Computed values

HSE06 on r²SCAN geometries run on InGaZnO4 (amorphous, quench rate = 3 K/ps), O atom (bonded to 3 In and 1 Ga; 3.07 Å from the defect) at an O vacancy holding one H (charge +1; as H on metal; the missing O was bonded to 2 In and 1 Zn; nearest metals Zn at 2.1 Å, In at 2.1 Å, In at 2.1 Å, Ga at 3.0 Å and Zn at 3.5 Å) (remark: such values missed their lab check; a learned potential made the glass) finished: ¹⁷O QCC (C_Q) = 2.05 MHz